{"compound": "grain-boundary Sn in bcc W, S3 (112)[1-10] symmetric tilt boundary", "system": "one solute atom per 0.74 nm²", "method": "PBEsol", "remark": "the same calculation in r2SCAN missed its lab check", "energy change on moving the solute from a substitutional site in bulk W to the most stable segregation site [eV]": -0.41}
{"compound": "amorphous GaZnO_x (Ga/Zn = 2/1)", "system": "Ga atom (bonded to 4 O; 2.66 Å from the defect) at interstitial H (charge +1; as a hydroxyl; nearest metals Ga at 2.3 Å, Ga at 2.5 Å, Ga at 2.5 Å, Ga at 2.7 Å and Zn at 2.8 Å)", "method": "HSE06 on r2SCAN geometries", "remark": "such values missed their lab check; a learned potential made the glass; includes a lasting rearrangement of the glass", "quadrupole interaction constant C_Q of the ⁷¹Ga nucleus [MHz]": 16.1}
{"compound": "single silicon adatom supported on monolayer SnS2 in the 1T phase", "method": "transition-state theory on r2SCAN+rVV10", "remark": "this method missed its lab check on barriers; may depend on the cell and k-mesh", "surface-diffusion hop rate per path, lowest-barrier direction, 25 °C [s⁻¹]": 1.8e+07, "surface-diffusion hop rate per path, lowest-barrier direction, 100 °C [s⁻¹]": 2.3e+08, "surface-diffusion hop rate per path, lowest-barrier direction, 250 °C [s⁻¹]": 4.2e+09, "surface-diffusion hop rate per path, lowest-barrier direction, 400 °C [s⁻¹]": 2.1e+10}
{"compound": "gaseous GaH2(hmds)⁺", "system": "doublet, cation of: (bis(trimethylsilyl)amido)dihydridogallium", "method": "ωB97X-D3(BJ)", "Hirshfeld partial charge on gallium [e]": 0.51, "Hirshfeld charge on each terminal H atom bonded to the central Ga [e]": -0.07, "stockholder charge on the hexamethyldisilazide ligand [e]": 0.64, "net Hirshfeld spin population at the Ga site": 0.03, "unpaired spin population on each terminal H of the central Ga from Hirshfeld analysis": 0.02, "Hirshfeld spin population on the bis(trimethylsilyl)amido ligand": 0.93}
{"compound": "diffusion of the pair of substitutional Si and a vacancy on Ni sites in bulk NiAl", "method": "PBEsol", "remark": "the same calculation in r2SCAN missed its lab check; the defect's lowest form includes an antisite, and might come apart; a path might leave an antisite behind", "migration energy [eV]": 2.38}
{"compound": "the aqueous cleavage of the Ge-Si bond of GeH2(SiH3)-SiH3 (a cluster model of SiGe) by water", "system": "2 further explicit waters, in pure water, direct path with no adduct", "method": "LC-ωPBE-D3(BJ)/SMD//B3LYP-D4", "remark": "this method missed its lab check; the change with temperature is unreliable; ωB97M-V's barriers for Ge and SiGe are far above those from measured etch rates", "log10 of the pseudo-first-order Eyring rate constant per bond in s⁻¹ at 80 °C in pure water": -21.5, "log10 of the pseudo-first-order Eyring rate constant per bond in s⁻¹ at 160 °C in pure water": -16.6}
{"compound": "Zr in place of one W atom 1.2 Å below the Si-terminated tetragonal WSi2(112) surface", "method": "BEEF-vdW on rescaled rev-vdW-DF2 geometries", "remark": "the same calculation in rev-vdW-DF2 missed its lab check on pure metals", "ΔE_sub (Zr from Zr(s), W to W(s)) [eV]": -0.34, "seg. energy (ref. like site at depth 5.1 Å, negative favors this site) [eV]": -0.76}
{"compound": "shorted thin-film capacitor of wurtzite-structured Al0.67Sc0.33N(0001) with Ti-terminated TiN(111) as top and bottom electrodes", "system": "8 cation planes thick, ordered alloy with zigzag chains of the rarer cation, rock-salt TiN strained to fit the film, single domain, with Al in place of the metal of the electrode's first plane at its top interface, polarized toward the top interface", "method": "r2SCAN+rVV10", "remark": "not checked against measurements; the electrode is strained by up to 5.6%", "zero-field out-of-plane polarisation of the structure at the film centre, referenced to the layered hexagonal structure [μC cm⁻²]": 111.5, "displacement field D in the middle of the film [μC cm⁻²]": 114.3, "through-thickness strain in the middle of the film relative to bulk strained to the same in-plane lattice [%]": 0.8}
{"compound": "monoclinic zirconia", "space_group": "P21/c", "system": "substitutional Sr on the Zr site paired with substitutional Ta on the Zr site, charge 0, spin 1/2, about C1 symmetry, nucleus: Ta with 7 O at 1.86 to 2.26 Å, part of the defect, 3.92 Å from the atom with the most spin", "method": "HSE06", "remark": "transition-metal guests' couplings missed their lab check; this charge is never the stable one; the isotropic part lacks core polarization; in a test radical the isotropic part was over 25% off the all-electron value", "axial component b of the ¹⁸¹Ta hyperfine tensor (A∥ = A_iso + 2b) [MHz]": 0.11}
{"compound": "short-circuited TaN(111)/Pca2_1-Hf0.5Zr0.5O2(001)/TaN(111) heterostructure with each electrode terminated by its Ta plane", "system": "8 cation planes thick, ordered alloy, rock-salt TaN strained to fit the film, abrupt single-domain model, polarization counted from cubic fluorite, with 1/2 O removed and 1/2 N added for each outermost cation at its top interface", "method": "r2SCAN+rVV10", "remark": "not checked against measurements; an electrode reconstructed; a band edge is near the Fermi level in r2SCAN+rVV10, so carriers may spill into the film; electrons in the film probably pin an interface's barrier; such voltages were far off in lab checks, mostly with the wrong sign", "built-in voltage (Φ_Bn,top − Φ_Bn,bottom)/q at D = 0 [V]": -0.65}
{"compound": "β-gallium oxide", "space_group": "C2/m", "system": "substitutional K on the Ga site, charge +2, spin 2, on the Ga site with 4 O at a mean 1.84 Å, about C1 symmetry, nucleus: O with 2 Ga at 1.85 to 1.87 Å and 1 K at 2.29 Å, 3.77 Å from the atom with the most spin", "method": "DD-PBE0 on HSE06 geometries", "remark": "a lower, rearranged state exists; the ground state is unsure; the sign means little, as η is near 1", "quadrupolar coupling constant χ of oxygen-17 [MHz]": 10.3}
{"compound": "the reaction SiHSi* → SiH* + Si* on Rh(100)", "method": "harmonic transition-state theory on r2SCAN+rVV10//rev-vdW-DF2", "remark": "the same calculation in rev-vdW-DF2 missed its lab check on barriers; an adsorbate has partly split", "log10 of the rate constant of the forward reaction in s⁻¹ at 200 °C": 0.7, "log10 of the rate constant of the forward reaction in s⁻¹ at 300 °C": 2.9, "log10 of the rate constant of the forward reaction in s⁻¹ at 400 °C": 4.4}
{"compound": "reaction Ru(cyclo[CH2CHCHCHCHCH])* → Ru* + cyclo[CH2CHCHCHCHCH]* on Ru(0001) precovered with 3.9 CO per nm²", "system": "1.02 nm² cell", "method": "harmonic transition-state theory on RPBE//rev-vdW-DF2", "remark": "DFT didn't follow the whole path", "log10 of the rate constant of the forward reaction in s⁻¹ at 200 °C": -5.1, "log10 of the rate constant of the forward reaction in s⁻¹ at 300 °C": -2.2, "log10 of the rate constant of the forward reaction in s⁻¹ at 400 °C": -0.1, "log10 of the reverse rate coefficient in s⁻¹ per surface site at 300 °C, for unit coverages of the reacting species": 1.5}
{"compound": "amorphous HfO2 with a surface OH density of 6.7 nm⁻²", "system": "surface Hf atom (bonded to 6 O, and to Cl of the adsorbate; 1.4 Å below the adsorbate-free surface's top heavy atom) beside intact adsorbed NbCl5, coverage 0.84 per nm²", "method": "r2SCAN ΔSCF on r2SCAN+rVV10 geometries", "remark": "its lab check passed, but had no case like this; one small patch, and a learned potential made the glass; a bond of the surface opens; less sure for a transition metal in a compound", "ΔE_B(Hf 4f7/2) relative to the substrate line [eV]": 0.76, "initial-state contribution to the Hf 4f7/2 core-level shift relative to the substrate peak [eV]": 0.64, "final-state term of ΔE_B(Hf 4f7/2) relative to the substrate peak [eV]": 0.12}
{"compound": "amorphous HfSiO4", "system": "reaction Si-O + H2S → Si-SH + H-O of one molecule with one Si-O bond, at one 1.61 Å bond picked for a low transition state and for a low product, with the attacked Si bonded to 4 O, and the leaving O to 1 Si and 1 Hf at an angle of 137° to the bond, with the molecule beside it, before it reacts", "method": "r2SCAN+rVV10", "remark": "a learned potential made the glass; other bonds change too", "interatomic distance from the attacked Si center to the leaving-group O [Å]": 1.62, "Si···S separation of the attacked centre and the guest molecule's S [Å]": 3.53, "separation of the migrating hydrogen from the molecule-derived sulfur [Å]": 1.35, "distance between the leaving-group oxygen and the transferring hydrogen [Å]": 2.77}
{"compound": "diamond-cubic Ge", "space_group": "Fd-3m", "system": "Pt on Ge's site, in its lowest form at each charge", "method": "HSE06", "relaxation volume at charge +1, Fermi level at the top of the valence band [Å3]": -0.8, "relaxation volume of the defect with charge +1, electron chemical potential at the CBM [Å3]": 7.3, "minimum dE_f/dε over defect orientations for biaxial tensile strain in the (001) plane, q = +1, E_F at the VBM [meV/%]": -31, "(dE_f/dε_∥)_max over orientations, (001) biaxial strain, tension positive, q = +1, E_F = E_VBM [meV/%]": 52, "lowest slope of formation energy vs. tensile strain among defect orientations, uniaxial stress along [110], charge +1, Fermi level at the valence band maximum [meV/%]": -50, "maximum strain derivative of the defect formation energy over orientations, uniaxial tension along [110], charge state +1, Fermi level at the VBM [meV/%]": 25}
{"compound": "diamond (carbon)", "system": "S on a lattice site paired with S on a lattice site, charge -2, atom: S with 5 C at 1.79 to 1.94 Å and 1 S at 2.34 Å, part of the defect", "method": "r2SCAN ΔSCF", "remark": "such values missed their lab check, which had only other elements; one k-point can split like atoms by about 0.3 eV", "S 2p core-level binding energy shift relative to substitutional S on the C site in charge state +2 [eV]": -6.81, "initial-state S 2p binding-energy shift with respect to the S_C defect with charge +2 [eV]": -6.46, "final-state contribution to the S 2p core-level shift relative to S on the C site in charge state +2 [eV]": -0.35}
{"compound": "the sublimation Al2(hmds)2(Me)2(NH2)2(s) → Al2(hmds)2(Me)2(NH2)2(g)", "system": "molecular crystal, space group P21/c, 2 formula units per primitive cell, hypothetical packing copied from the Ga analogue", "method": "rev-vdW-DF2", "remark": "this method missed its lab check on differences between like compounds", "ZPE correction to the sublimation energy [kJ mol⁻¹]": -4.9}
{"compound": "Ge vacancy near the SiO2/Si0.5Ge0.5(001) interface (Si0.5Ge0.5 strained to Si)", "system": "4.9 Å into the Si0.5Ge0.5 from interface 2, at a site bonded to 2 Ge + 2 Si, Fermi level at the VBM of Si0.5Ge0.5, against Ge", "method": "HISS", "remark": "one site in one model; not converged with the cell's size; not checked against measurements", "defect formation energy in charge state +1 [eV]": 3.90, "defect formation energy in charge state -1 [eV]": 4.28}
{"compound": "alpha-quartz germanium dioxide", "space_group": "P3121", "system": "substitutional Hf on the Ge site paired with substitutional P on the Ge site, charge 0, spin 1/2, about C1 symmetry, nucleus: Hf with 5 O at 1.92 to 2.23 Å, part of the defect, 4.63 Å from the atom with the most spin", "method": "PBEsol on HSE06 geometries", "remark": "this charge is never the stable one", "atomic spin population (Voronoi partitioning) [electrons]": 0.006}
{"compound": "ZnTe", "space_group": "F-43m", "system": "Na on Zn's site at the perfect screw dislocation, Burgers vector 1/2⟨110⟩, line along ⟨110⟩, lowest core structure found, one defect per 17.3 Å of line", "method": "r2SCAN", "remark": "this method missed its lab check in Si", "dislocation binding energy for a Fermi level 0.12 eV above the valence band maximum, positive if attractive [eV]": 1.17, "dislocation binding energy for a Fermi level 1.45 eV above the valence band maximum, positive if attractive [eV]": 0.84}
{"compound": "anatase TiO2 (101) (bulk I41/amd, free-standing slab, 6 cation layers)", "system": "2×1 cell, bare, doped with 2 Al for Ti and 1 O vacancy per 39 Å² cell, dopants in the outermost cation layer", "method": "LDA on r2SCAN+rVV10 geometries", "remark": "the same calculation in r2SCAN+rVV10 missed its lab check", "energy of segregation from the centre of the film (negative if exothermic) [eV per Al]": -0.153}
{"compound": "amorphous InZnO_x (In/Zn = 1/2)", "system": "O atom (bonded to 1 In and 4 Zn; 3.00 Å from the defect) at interstitial H (charge -1; as H on metal; nearest metals Zn at 1.9 Å, In at 1.9 Å, Zn at 1.9 Å, Zn at 3.2 Å and Zn at 3.2 Å)", "method": "LAK on r2SCAN geometries", "remark": "such values missed their lab check; a learned potential made the glass; usually not the lowest form at this charge; includes a lasting rearrangement of the glass", "¹⁷O C_Q [MHz]": -1.43}
{"compound": "Si:S (Fd-3m, [S] = 7.7×10²⁰ cm⁻³, 1.56% of Si sites)", "system": "periodic array of neutral dopants, at the undoped r2SCAN lattice, no spin-orbit coupling", "method": "TASK on r2SCAN geometries", "remark": "not checked against measurements; its carriers are neither clearly free nor bound; the conduction band edge is ill-defined", "E(lowest split CBM level, doped) − E_CBM(undoped) [eV]": -0.285, "unfolded spectral weight of the lowest component of the split conduction band minimum [%]": 51, "conduction band edge shift ΔE_c on doping (second-lowest split level) [eV]": -0.008, "spectral weight (split conduction band edge, 2nd-lowest level) [%]": 19, "ΔE on doping (3rd-lowest sublevel of the split CB edge) [eV]": 0.284, "spectral weight of the third-lowest split conduction-band-edge level [%]": 27}